Simulation summary

Crystal & Space group & System & Method & Result \\
\hline
PdSi2 & Fm-3m & - & DFT-LDA & volume 15.6 A^3/atom \\
Y₃BiO & #221 & - & HSE & calculated Eg 0.00 eV \\
YZn & #63 & - & GGA-PBEsol & N(E) within ~0.2 eV of EF 1.083 states/eV per atom; ⟨vF⟩ 2.564 10⁵ m/s \\
Y₂ScInN₄ & #123 & -1.5% equibiaxial strain in (001) & MACE-MPA-0 (machine-learned potential) & volume 13.3 A^3/atom \\